{"formula": "OH-terminated amorphous HfO2 (6.7 OH nm⁻²)", "case": "C atom (in a molecule with no bond to the surface; bonded to 2 H and 2 C; one of 2 alike) of intact adsorbed Ru(EtCp)2, coverage 0.84 per nm²", "xc": "r2SCAN+rVV10", "remark": "one small patch, and a learned potential made the glass", "bond length C-H [Å]": 1.09, "shortest bond length C-C [Å]": 1.49, "longest bond length C-C [Å]": 1.53, "height above the adsorbate-free surface's top heavy atom [Å]": 1.3}